First-principles data

DFT (PBEsol) predicts that monoclinic tantalum vanadium oxide (TaVO<sub>5</sub>) (space group P2<sub>1</sub>/m) (+1% uniaxial deformation along [100]) has a longest center-to-vertex distance in the Ta coordination polyhedron of 2.221 Å and an average Poisson strain of -0.170 %.
DFT (r2SCAN) gives orthorhombic Hf1 Nb1 O8 Ta1 Zr1 (space group Cmm2) (+2% uniaxial deformation along [100]) a longest center-to-vertex distance in the Ta coordination polyhedron of 2.022 Å and an average Poisson strain of -0.305 %.
DFT (r2SCAN) gives monoclinic lanthanum lead tantalum oxide (LaPb<sub>2</sub>TaO<sub>6</sub>) (space group C2/m) ((001) plane strained biaxially by -2.4%) a longest center-to-vertex distance in the Ta coordination polyhedron of 2.012 Å and a relative change in the (001) interplanar spacing of 3.096 %.
DFT-LDA predicts that TaNb2C3 (space group Immm) has a longest center-to-vertex distance in the Ta coordination polyhedron of 2.211 Å.